{"compound": "Cs₂SnCl₄", "space_group": "#42", "method": "r²SCAN+rVV10", "mass density [g/cm³]": 3.36, "ΔE vs. competing phases [meV per atom]": 31, "cohesive energy of the solid [eV per atom]": 3.34}
{"compound": "DyMg₂Ir₃", "space_group": "#164", "method": "DFT (PBEsol)", "mass density [g/cm³]": 13.43, "electronic density of states at the Fermi level N(E_F) [per eV per atom]": 0.43}
{"compound": "AcI2", "space_group": "I4/mmm", "method": "rev-vdW-DF2", "mass density [g/cm³]": 7.00, "ΔE vs. competing phases [meV per atom]": 12, "electronic density of states at the Fermi level N(E_F) [per eV per atom]": 0.32}
{"compound": "ZrNbC₂", "space_group": "#129", "method": "DFT (r2SCAN)", "mass density [g/cm³]": 7.13, "ΔE vs. competing phases [meV per atom]": 36, "cohesive energy of the solid [eV per atom]": 7.65, "electronic density of states at the Fermi level N(E_F) [per eV per atom]": 0.30}
{"compound": "K2MgZnH2F4", "space_group": "I4/mmm", "method": "r²SCAN+rVV10", "mass density [g/cm³]": 3.20, "cohesive energy of the solid [eV per atom]": 3.64}
{"compound": "Ca₃YSe₃I", "space_group": "#221", "method": "r²SCAN+rVV10", "mass density [g/cm³]": 4.57, "ΔE vs. competing phases [meV per atom]": 175, "cohesive energy of the solid [eV per atom]": 4.46, "electronic density of states at the Fermi level N(E_F) [per eV per atom]": 0.33}
{"compound": "USi2", "space_group": "I41/amd", "measured": "density = 8.98 g/cm³ (α (θ), tetragonal)", "method": "DFT (r2SCAN)", "mass density [g/cm³]": 8.71, "ΔE vs. competing phases [meV per atom]": 11, "cohesive energy of the solid [eV per atom]": 5.35, "electronic density of states at the Fermi level N(E_F) [per eV per atom]": 0.68}
{"compound": "NdCrO₄ (neodymium chromate(V))", "space_group": "#141", "method": "r²SCAN+U", "mass density [g/cm³]": 5.02, "ΔE vs. competing phases [meV per atom]": -3}
{"compound": "Ba₂PdO₃", "space_group": "#71", "method": "r²SCAN+rVV10", "mass density [g/cm³]": 6.88, "ΔE vs. competing phases [meV per atom]": -67, "cohesive energy of the solid [eV per atom]": 5.16}
{"compound": "ScZr3N4", "space_group": "Pm-3m", "method": "DFT (r2SCAN)", "mass density [g/cm³]": 6.55, "ΔE vs. competing phases [meV per atom]": 5, "cohesive energy of the solid [eV per atom]": 7.05, "electronic density of states at the Fermi level N(E_F) [per eV per atom]": 0.28}
{"compound": "Co₃Be₃SiB₂", "space_group": "#189", "method": "DFT (PBEsol)", "mass density [g/cm³]": 5.47, "ΔE vs. competing phases [meV per atom]": 202, "electronic density of states at the Fermi level N(E_F) [per eV per atom]": 0.39}
{"compound": "Pb₂SnAs₂", "space_group": "#166", "method": "optB86b-vdW", "mass density [g/cm³]": 8.16, "ΔE vs. competing phases [meV per atom]": 26, "electronic density of states at the Fermi level N(E_F) [per eV per atom]": 0.29}
{"compound": "Hg4Sn23", "space_group": "I-43m", "method": "r²SCAN+rVV10", "mass density [g/cm³]": 6.70, "ΔE vs. competing phases [meV per atom]": 42, "cohesive energy of the solid [eV per atom]": 3.02}
{"compound": "double perovskite Ca₂FeOsO₆", "space_group": "#14", "method": "r²SCAN+U", "mass density [g/cm³]": 6.16, "ΔE vs. competing phases [meV per atom]": -37}
{"compound": "LiGa₃SnP₄", "space_group": "#156", "method": "r²SCAN+rVV10", "mass density [g/cm³]": 4.04, "cohesive energy of the solid [eV per atom]": 3.59}
{"compound": "CuVO3", "space_group": "R-3c", "method": "DFT (r2SCAN)", "mass density [g/cm³]": 5.65, "ΔE vs. competing phases [meV per atom]": 120, "cohesive energy of the solid [eV per atom]": 5.21, "electronic density of states at the Fermi level N(E_F) [per eV per atom]": 0.36}
{"compound": "Li₃Ti₈Co₃Ni₆Sn₈", "space_group": "#160", "method": "r²SCAN+rVV10", "mass density [g/cm³]": 7.33, "ΔE vs. competing phases [meV per atom]": 52, "cohesive energy of the solid [eV per atom]": 4.64}
{"compound": "MgNb₂O₄", "space_group": "#58", "method": "r²SCAN+rVV10", "mass density [g/cm³]": 5.88, "ΔE vs. competing phases [meV per atom]": -17, "cohesive energy of the solid [eV per atom]": 6.62}
{"compound": "KAg₂SbS₄", "space_group": "#121", "method": "DFT (r2SCAN)", "mass density [g/cm³]": 4.12, "ΔE vs. competing phases [meV per atom]": -1, "cohesive energy of the solid [eV per atom]": 3.11}
{"compound": "InAs", "space_group": "P42/mnm", "measured": "InAs (F-43m): cohesive energy = 3.13 eV per atom (atomisation enthalpy); InAs (phase not stated): density = 5.67 g/cm³ (single crystal, 4 K)", "method": "r²SCAN+rVV10", "mass density [g/cm³]": 5.31, "ΔE vs. competing phases [meV per atom]": 78, "cohesive energy of the solid [eV per atom]": 3.14}
{"compound": "AgP2", "space_group": "C2/c", "measured": "AgP2 (P21/c): density = 5.01 g/cm³", "method": "DFT (r2SCAN)", "mass density [g/cm³]": 4.72, "ΔE vs. competing phases [meV per atom]": 57, "cohesive energy of the solid [eV per atom]": 3.21}
{"compound": "TiCu₂", "space_group": "#191", "method": "optB86b-vdW", "mass density [g/cm³]": 7.42, "ΔE vs. competing phases [meV per atom]": -1, "electronic density of states at the Fermi level N(E_F) [per eV per atom]": 0.72}
{"compound": "Mn₃NiSb₄", "space_group": "#194", "method": "DFT (r2SCAN)", "mass density [g/cm³]": 7.32, "cohesive energy of the solid [eV per atom]": 3.25, "electronic density of states at the Fermi level N(E_F) [per eV per atom]": 0.573}
{"compound": "berlinite (aluminum orthophosphate)", "space_group": "#152", "measured": "density = 2.56 g/cm³ (berlinite)", "method": "DFT (r2SCAN)", "mass density [g/cm³]": 2.61, "ΔE vs. competing phases [meV per atom]": -81}
{"compound": "GeWO₄", "space_group": "#12", "method": "DFT (r2SCAN)", "mass density [g/cm³]": 8.70, "cohesive energy of the solid [eV per atom]": 5.81}
{"compound": "Cu2ZnNiO4", "space_group": "P4122", "method": "r²SCAN+U", "mass density [g/cm³]": 6.72}
{"compound": "NaAlTe2", "space_group": "C2/c", "method": "DFT (r2SCAN)", "mass density [g/cm³]": 3.85, "ΔE vs. competing phases [meV per atom]": 12, "cohesive energy of the solid [eV per atom]": 3.13}
{"compound": "CaAlO(BO₃)", "space_group": "#15", "method": "DFT (r2SCAN)", "mass density [g/cm³]": 2.60, "ΔE vs. competing phases [meV per atom]": 11, "cohesive energy of the solid [eV per atom]": 6.46}
{"compound": "B₂₂P₃S₄", "space_group": "#164", "method": "DFT (r2SCAN)", "mass density [g/cm³]": 2.52, "ΔE vs. competing phases [meV per atom]": 90, "cohesive energy of the solid [eV per atom]": 5.73}
{"compound": "delafossite CuInO2", "space_group": "R-3m", "method": "r²SCAN+rVV10", "mass density [g/cm³]": 6.45, "ΔE vs. competing phases [meV per atom]": 34, "cohesive energy of the solid [eV per atom]": 4.46}
{"compound": "Mg3B2", "space_group": "R-3m", "method": "r²SCAN+rVV10", "mass density [g/cm³]": 2.17, "ΔE vs. competing phases [meV per atom]": 21, "cohesive energy of the solid [eV per atom]": 3.70, "electronic density of states at the Fermi level N(E_F) [per eV per atom]": 0.22}
{"compound": "TeSe", "space_group": "#12", "method": "r²SCAN+rVV10", "mass density [g/cm³]": 6.33, "ΔE vs. competing phases [meV per atom]": 132, "cohesive energy of the solid [eV per atom]": 2.49, "electronic density of states at the Fermi level N(E_F) [per eV per atom]": 0.46}